{"formula": "Si2GeO6", "sg": "C2", "case": "N substituting for O (site 1 of 3), 16.7% N", "xc": "r2SCAN", "total spin moment per cell [μ_B]": 1, "highest spin moment of any atom [μ_B]": 0.581}
{"formula": "KPd2O3", "sg": "R-3m", "case": "neutral K vacancy, 24-atom cell", "xc": "r2SCAN", "remark": "doubtful", "total spin moment per cell [μ_B]": 0.484, "highest spin moment of any atom [μ_B]": 0.108}
{"formula": "Sn2GeSSe5", "case": "In substituting for Sn (next to 2 S and 4 Se) in a sheet, 7.14% In", "xc": "PBE", "remark": "doubtful", "total spin moment per cell [μ_B]": 0.114, "highest spin moment of any atom [μ_B]": 0.009}
{"formula": "LiAgO", "sg": "No. 111", "case": "neutral Vac_Li center, periodic cell with 24 atoms", "xc": "PBE", "remark": "doubtful", "total spin moment per cell [μ_B]": 0.346, "highest spin moment of any atom [μ_B]": 0.045}
{"formula": "Mg2ZnO3", "sg": "No. 11", "case": "neutral Vac_Zn center, periodic cell with 24 atoms", "xc": "optB88-vdW", "total spin moment per cell [μ_B]": 1.995, "highest spin moment of any atom [μ_B]": 0.246}
{"formula": "AgCrSSe", "sg": "No. 160", "case": "As_Se center, 1/7 substitution", "xc": "PBE", "remark": "doubtful: the moment doesn't fit the electron count, so bands are partly filled on this k-mesh", "total spin moment per cell [μ_B]": 20.15, "highest spin moment of any atom [μ_B]": 2.710}
{"formula": "schafarzikite-type zinc antimonite", "case": "Al_Zn center, 1/4 substitution", "xc": "revPBE+D3(BJ)", "remark": "doubtful", "total spin moment per cell [μ_B]": 0.156, "highest spin moment of any atom [μ_B]": 0.016}
{"formula": "boron phosphide (BP)", "sg": "No. 160", "case": "O_P center, 1/25 substitution", "xc": "rVV10", "remark": "doubtful: the moment doesn't fit the electron count, so bands are partly filled on this k-mesh", "total spin moment per cell [μ_B]": 0.751, "highest spin moment of any atom [μ_B]": 0.020}
{"formula": "HfZrTi2O8", "sg": "No. 44", "case": "Al_Ti center (site 2 of 2), 25% Al doping", "xc": "WC", "remark": "doubtful: the moment doesn't fit the electron count, so bands are partly filled on this k-mesh", "total spin moment per cell [μ_B]": 0.551, "highest spin moment of any atom [μ_B]": 0.053}
{"formula": "LiC", "sg": "No. 71", "case": "Al_C center, doped at 1 in 16, biaxially strained by -1.5% in the (100) plane", "xc": "revPBE", "total spin moment per cell [μ_B]": 0.995, "highest spin moment of any atom [μ_B]": 0.085}
{"formula": "MgZnF4", "sg": "Cmmm", "case": "neutral F vacancy (next to 2 Mg and 1 Zn), under -2% of biaxial strain in the (001) plane ({001} on the underlying tetragonal axes), 24-atom cell", "xc": "PBE+D3", "remark": "doubtful: a missing or small moment may come from starting with too little spin, or none", "total spin moment per cell [μ_B]": 0.000, "highest spin moment of any atom [μ_B]": 0.000}
{"formula": "zinc metasilicate (ZnSiO3)", "sg": "No. 44", "case": "N_O center (site 4 of 4), 16.7% N doping", "xc": "r2SCAN+D4", "total spin moment per cell [μ_B]": 1, "highest spin moment of any atom [μ_B]": 0.538}
{"formula": "Sb4S3Te3", "case": "Br_S center (5-fold site) in a sheet, 1/6 substitution", "xc": "PBE", "remark": "doubtful", "total spin moment per cell [μ_B]": 0.313, "highest spin moment of any atom [μ_B]": 0.020}
{"formula": "HfTi3O8", "sg": "No. 10", "case": "Cl_O center (site 3 of 4), 12.5% Cl doping", "xc": "PBEsol", "total spin moment per cell [μ_B]": 0.988, "highest spin moment of any atom [μ_B]": 0.361}
{"formula": "GaAl3As4", "sg": "No. 6", "case": "neutral Vac_Al center (site 3 of 6), periodic cell with 32 atoms", "xc": "PBE", "remark": "doubtful", "total spin moment per cell [μ_B]": 0.001, "highest spin moment of any atom [μ_B]": 0.000}
{"formula": "β-silicon nitride", "case": "O_N center (site 2 of 2), 1/16 substitution", "xc": "PBEsol", "remark": "doubtful", "total spin moment per cell [μ_B]": 0.000, "highest spin moment of any atom [μ_B]": 0.000}